La2PdSn (P4/mmm); PBEsol+DMFT; largest lasting moment of a d shell in the paramagnet: 0.023 μB; largest instantaneous moment of a d shell: 0.721 μB; mass enhancement of the quasiparticles: 1.006